crystal, symmetry, system, functional, remark, result
an extra Rh atom in amorphous SnO2, -, "charge +3, Fermi level at mid-gap, mean over cells' lowest sites", PBEsol on r²SCAN geometries, not checked against measurements; a learned potential made the glass; charge or spin leaves the guest in some cells; this method may prefer other sites, E_sol (ref. bulk Rh) -2.06 eV; solution energy relative to an isolated Rh atom -8.73 eV
TiB2, P6/mmm, interstitial Li, PBEsol on r²SCAN geometries, not checked against measurements; may not be converged with the cell's size, "dissolution energy of Li, referenced to bulk Li 6.28 eV"
Ag, "Fm-3m, cubic", "one chlorine atom captured by a single vacancy, relative to the vacancy-free host, Cl adjacent to 12 Ag, HCl as Cl source and H2 as by-product", RPBE on rescaled r²SCAN geometries, not checked against measurements, energy of solution ΔE_sol (ZPE not included) 1.27 eV; ZPE-corrected solution energy (ZPE from r2SCAN) 1.25 eV
W2C, "P-31m, trigonal", Cd_i, DFT (r2SCAN), not checked against measurements, "dissolution energy of Cd, referenced to bulk Cd 7.25 eV"
RhSi, "Pnma, orthorhombic", Ti_Rh, RPBE on r²SCAN geometries, not checked against measurements, "Ti impurity formation energy, referenced to bulk Ti and bulk Rh 0.99 eV"
HfC, "Fm-3m, cubic", "Pt_Hf, Δμ_i ≤ 0 and vacancy E_f ≥ 0 as the only bounds on the rich limits, no limits from other compounds", PBEsol on r²SCAN geometries, not checked against measurements, "Pt impurity formation energy in the Hf-rich limit, referenced to bulk Pt 4.30 eV; Pt impurity formation energy in the C-rich limit, referenced to bulk Pt 3.08 eV"
WC, "P-6m2, hexagonal", "Zr_W, Δμ_i ≤ 0 and vacancy E_f ≥ 0 as the only bounds on the rich limits, no limits from other compounds", DFT (r2SCAN), not checked against measurements; may not be converged with the cell's size, "Zr impurity formation energy in the W-rich limit, referenced to bulk Zr 1.08 eV; Zr impurity formation energy in the C-rich limit, referenced to bulk Zr 0.62 eV"
IrO2, P42/mnm, "C trapped at a vacancy of Ir, C next to 3 O, including the vacancy's formation, C taken from diamond, removed Ir referred to the pure element", PBEsol on rescaled r²SCAN geometries, not checked against measurements, energy of solution ΔE_sol (ZPE not included) 2.41 eV
ZrN, Fm-3m, interstitial Re, PBEsol on r²SCAN geometries, not checked against measurements, "dissolution energy of Re, referenced to bulk Re 10.22 eV"
NiSi2, "Fm-3m, cubic", "H bound to the Si vacancy, H coordinated by 1 Ni and 1 Si, vacancy formation energy included, H referenced to H2 gas and removed Si to elemental Si", RPBE on rescaled r²SCAN geometries, not checked against measurements, energy of solution ΔE_sol (ZPE not included) 1.17 eV; ZPE-corrected solution energy (ZPE from r2SCAN) 1.22 eV
ZrB2, "P6/mmm, hexagonal", "Cr_Zr, Δμ_i ≤ 0 and vacancy E_f ≥ 0 as the only bounds on the rich limits, no limits from other compounds", optB86b-vdW on r²SCAN geometries, not checked against measurements; may not be converged with the cell's size, "Cr impurity formation energy in the Zr-rich limit, referenced to bulk Cr 3.48 eV; Cr impurity formation energy in the B-rich limit, referenced to bulk Cr 0.33 eV"
Ti5Si3, "P6_3/mcm, hexagonal", "Cl bound to the Si vacancy, Cl with 9 Ti and 2 Si neighbors, incl. vacancy formation, μ_Cl from HCl with H2 released, μ_Si from pure Si", r²SCAN+rVV10 on rescaled r²SCAN geometries, not checked against measurements, energy of solution ΔE_sol (ZPE not included) 2.19 eV; ZPE-corrected solution energy (ZPE from r2SCAN) 2.18 eV